Formula	Space group	Theory	Remark	Calculated band gap [eV]
Ho$_{2}$SiO$_{4}$Te	Pbcm	HSE06	4f levels left out	2.77
Nb$_{3}$PrO$_{9}$	Pna2$_{1}$	HSE06	4f levels left out	3.66